Simulation summary

Compound & Symmetry & System & Functional & Remark & Result \\
\hline
monoclinic Sc6As3PS2 & #12 & - & DFT-r2SCAN & - & D(E) averaged from about 0.4 eV below to about 0.4 eV above EF 0.297 states/eV per atom \\
beta-Si3N4 & - & Mn-for-Si substitution, 1 in 18 & BEEF-vdW & - & net spin magnetization integrated over the cell 2.999 Bohr magnetons; maximum site-projected spin moment 2.494 Bohr magnetons \\
1T-TaS2 & P-3m1 & Na substituting for Ta, 25% Na & rVV10 & - & D(E) averaged from about 0.4 eV below to about 0.4 eV above EF 0.285 states/eV per atom \\
tetragonal intermetallic Ag4Al3 & #107 & Si-for-Al substitution (site 1 of 3), 1 in 15 & DFT (LDA) & doubtful: it includes the strain energy of another functional's geometry & substitution energy E_sub 0.58 eV \\
Cu2ZrS3 & - & Se substituting for S (next to 2 Cu and 2 Zr) in a sheet, 1 in 18 & GAM & - & electron affinity 4.58 eV \\
tetragonal intermetallic Ti2W (110) surface & #139 & 11.3 Å film & optB88-vdW & - & D(E) averaged from about 0.2 eV below to about 0.2 eV above EF 1.700 states/eV per atom \\
rhombohedral intermetallic Ca3Pt8In & #160 & Zn-for-In substitution, 1 in 4 & DFT-HSE06 & - & D(E) averaged from about 0.4 eV below to about 0.4 eV above EF 0.377 states/eV per atom \\
monoclinic Sr6Co2C6P5N & #6 & - & DFT-HSE06 & - & conduction-band effective mass 0.84 m0 \\
tetragonal intermetallic LaPd2Al2 & #129 & neutral La on the Al site (4-fold site), 30-atom cell & HSEsol & - & D(E) averaged from about 0.4 eV below to about 0.4 eV above EF 0.559 states/eV per atom \\
MgNi2Al & Fm-3m & (110) surface, 6.2 Å film & PET-OMat-S (machine-learned potential) & - & surface energy σ 1.36 J m-2 \\
AgP2F12 & - & As-for-P substitution in a sheet, 1 in 6 & MS-PBEl & doubtful: the average over energy may be far from the value at the Fermi level itself, and can even change the other way & D(E) averaged from about 0.4 eV below to about 0.4 eV above EF 0.189 states/eV per atom \\
trigonal yttrium iridium oxide YIr2O6 (11-20) surface & #162 & 10.4 Å film & DFT-r2SCAN & not the ground state; doubtful: the cells may differ in a second way, such as a distortion that only some of them made, so their differences needn't come from the stated change & magnetization M 0.11 μB/atom \\
orthorhombic intermetallic Rb4Zn2PbSn & #38 & neutral Pb on the Zn site, 32-atom cell & DFT-PBEsol & - & mean radial shift ⟨Δr⟩ of the defect's first neighbours (negative if inward) 0.330 Å; largest atomic shift in the host crystal 0.391 Å \\
stannite Cu2CdSnTe4 & - & Mg-for-Cu substitution, 1 in 8 & r2SCAN+D3(BJ) & - & calculated maximum bandgap in the neighbourhood of the Fermi energy 0.547 eV; calculated HOMO-LUMO energy gap ΔEHL 0.000 eV \\
tetragonal intermetallic Mg7Au2In & #139 & neutral In vacancy defect, 50-atom cell, from the pure elements & PET-OMat-S (machine-learned potential) & - & E_form 1.34 eV \\
orthorhombic Sc4SbTe3 & #25 & - & DFT-PBEsol & - & V/N 24.8 Å³/atom \\